Within r2SCAN, PdNiCo$_{10}$Mn$_{8}$ (space group I4/mmm, No. 139) (-2.4% biaxial strain in the (001) plane) is found to have an average DOS within approximately ±0.4 eV of the Fermi level of 0.839 states/eV per atom, a spin polarisation of the electronic states near the Fermi level of 31.43 % and a maximum site-projected spin moment of 2.982 μ_B.

Within PBEsol, WNb$_{5}$ (space group Cmmm, No. 65) is found to have a calculated VBM–CBM gap of 0.00 eV.